First-principles data

Rh(acac)(CO)₂(a) → Rh(CO)₂(a) + acac(a) on Al-covered Rh(111), 11.4 Al per nm², 1.57 nm² cell, acac: acetylacetonate by r2SCAN+rVV10//rev-vdW-DF2 (remark: the same calculation in rev-vdW-DF2 missed its lab check on clean surfaces' barriers; the layer has a lower arrangement that the search missed; the barrier may be far too high, as the path may not begin at the reactant's lowest pose; the surface itself rearranges; the layer rearranges into a higher form than its reference, and a lower one may exist; the search may have missed a lower arrangement of the layer; the slab's lower magnetic state isn't used; it binds differently on the clean surface) => transition-state energy relative to that on the clean surface, both referenced to the gas phase -1.17 eV
reaction Ru(Me-amd)2(CO)2* → Ru(Me-amd)(CO)2* + Me-amd* on Ru(0001) precovered with 5.0 H per nm², 1.59 nm² cell, Me-amd: N,N'-dimethylacetamidinate by optB88-vdW//rev-vdW-DF2 (remark: the same calculation in rev-vdW-DF2 missed its lab check on clean surfaces' barriers; the search may have missed a lower arrangement of the layer; the clean surface was searched harder than the layer) => transition-state energy relative to that on the clean surface, both referenced to the gas phase 0.34 eV
reaction MoCp2Cl2* + O* → MoCpCl2* + cyclo[CH(O)CHCHCHCH]* on Mo(110) precovered with 9.1 O per nm², cell cross-section 1.75 nm^2 by optB88-vdW//rev-vdW-DF2 (remark: the same calculation in rev-vdW-DF2 missed its lab check on clean surfaces' barriers; the barrier may be far too high, as the path may not begin at the reactant's lowest pose; the clean surface was searched harder than the layer; only an estimate, as no saddle converged; it binds differently on the clean surface; the clean surface's cell may differ in width; the clean surface's value is doubtful) => transition-state energy relative to that on the clean surface, both referenced to the gas phase 1.14 eV
the reaction AlH3(N(CH3)3)* → AlH3* + N(CH3)3* on Ir(111) precovered with 2.5 Me-amd per nm², 1.61 nm² cell, Me-amd: N,N'-dimethylacetamidinate by RPBE//rev-vdW-DF2 (remark: the barrier may be too high, as the path starts above the reactants' lowest state; the clean surface's cell may differ in width; the clean surface's value is doubtful) => transition-state energy relative to that on the clean surface, both referenced to the gas phase 2.29 eV
Al(CH₃)₂Cl(ad) → Al(CH₃)₂(ad) + Cl(ad) on Al/Ni-terminated NiAl(110) precovered with CO at 8.5 × 10¹⁴ cm⁻², cell cross-section 0.94 nm^2 by r2SCAN+rVV10//rev-vdW-DF2 (remark: the same calculation in rev-vdW-DF2 missed its lab check on clean surfaces' barriers; the saddle has no imaginary mode on a rigid slab; it binds differently on the clean surface) => transition-state energy relative to that on the clean surface, both referenced to the gas phase 0.93 eV
reaction Co(tmeda)Cl2* → Co(CH3N(CH3)CH2CHN(CH3)CH3)Cl2* + H* on Si-terminated CoSi2(111) precovered with 8.1 H per nm², 1.49 nm² cell, tmeda: tetramethylethylenediamine by rev-vdW-DF2 (remark: this method missed its lab check on clean surfaces' barriers; the layer has a lower arrangement that the search missed; the barrier may be too low, as DFT didn't follow the whole path; the clean surface was searched harder than the layer; the clean surface's value is doubtful) => transition-state energy relative to that on the clean surface, both referenced to the gas phase 0.99 eV